With r2SCAN+rVV10, we obtain for TlLuZr2S6 (space group P63/mcm) a formation enthalpy of -1.73 eV atom⁻¹.

With r2SCAN+U, we obtain for Zn7Mn2O9 (space group P31m) a formation enthalpy of -1.75 eV atom⁻¹.

Calculations on DyAu6In (space group Pmmn) with PBE yield a formation enthalpy of -0.41 eV atom⁻¹.

Calculations on K2NiP2 (space group Cmcm) with r²SCAN yield a formation enthalpy of -0.37 eV atom⁻¹.

With HSEsol, we obtain for SrHI (space group P4/nmm) a formation enthalpy of -1.34 eV atom⁻¹.

With r2SCAN+D4, we obtain for (PCl3)(P4O9) (space group R3m) a formation enthalpy of -1.74 eV atom⁻¹.

With r2SCAN+rVV10, we obtain for Cs2TlScF6 (space group Fm-3m) a formation enthalpy of -3.38 eV atom⁻¹.

Calculations on Cs4AuTlSn3 (space group Cc) with PBE yield a formation enthalpy of -0.32 eV atom⁻¹.

With r²SCAN, we obtain for Hf3OsC2 (space group P-3m1) a formation enthalpy of -0.73 eV atom⁻¹.

With PBE, we obtain for Re2Al (space group I4/mmm) a formation enthalpy of -0.25 eV atom⁻¹.

With r2SCAN+U, we obtain for Mo2SiO4 (space group Fddd) a formation enthalpy of -2.05 eV atom⁻¹.

Calculations on Co3SnGeS2 (space group R-3m) with r²SCAN yield a formation enthalpy of -0.22 eV atom⁻¹.

With r²SCAN, we obtain for Sr3Fe2RhO9 (space group P4/mmm) a formation enthalpy of -2.12 eV atom⁻¹.

With r2SCAN+rVV10, we obtain for Bi2Th5S13 (space group P-3m1) a formation enthalpy of -1.69 eV atom⁻¹.

Calculations on Cs2O (space group Pnma) with r2SCAN+rVV10 yield a formation enthalpy of -1.18 eV atom⁻¹. Experiment gives Cs2O (hexagonal, R-3m) a formation enthalpy of -346 kJ/mol (298 K).

Calculations on YCo6 (space group P42/mnm) with r²SCAN yield a formation enthalpy of -0.05 eV atom⁻¹.